monoclinic SrCaCdS3 (space group C2/c) / r2SCAN meta-GGA / mean electron mass 0.30 m_e
monoclinic Al4BNPAs3 (space group Cm) / PET-MAD-S 1.6 (machine-learned potential) / volume 18.0 Å³/atom
Ag5Cu (space group P-3m1) / DFT (PBEsol) / bulk modulus 124 GPa
orthorhombic Cu2Ti4SbP5 (space group Fmm2) / r2SCAN meta-GGA / volume 15.3 Å³/atom
hexagonal CdWN2 (space group P63mc) / DFT (PBEsol) / volume 11.9 Å³/atom
tetragonal BaAg2Si2 (space group I4/mmm), (110) in-plane biaxial strain of +2%, no out-of-plane cell relaxation / LDA (VWN) / density of states within about 0.2 eV of the Fermi level 0.372 states/eV per atom
trigonal BaVAsO6 (space group P312) / PET-OMAD-S (machine-learned potential) / shear modulus (Hill average) 39.05 GPa / Young's modulus (Hill average) 103.7 GPa / elastic constant C11 212.9 GPa / elastic constant C12 106.5 GPa / elastic constant C13 53.48 GPa / elastic constant C33 115.0 GPa
tetragonal CdHg2ZnTe4 (space group P-4m2), biaxially strained by +1% in the (110) plane / Stillinger-Weber (force field) / lowest optical phonon at the zone centre (negative if imaginary) 36.41 cm⁻¹